Computed values

chlorinated m-HfO2(-111) with 9.2 Cl/nm², ligand transfer Cl* + Zn(CH3)2 → CH3* + ZnCl(CH3), which hands CH3 to a top Hf atom (originally bonded to 4 O and 3 Cl), lateral cell area of 1.31 nm² by r2SCAN+rVV10 (remark: not checked against measurements; includes the strain of a crowded layer) -> adsorption energy before reaction (negative if bound) -0.39 eV, reaction energy (from the separated reactants to the separated products, in the surface's lowest form found) 0.46 eV
HCl adsorbed on Si-terminated NbSi2(10-12) precovered with 9.1 Cl per nm², 1.53 nm² cell by rev-vdW-DF2 (remark: the surface itself rearranges; the layer rearranges into a lower form than its reference; the search may have missed a lower arrangement of the layer; may include a further rebuilding of the surface) -> Cl-H bond length within the adsorbate 1.30 Å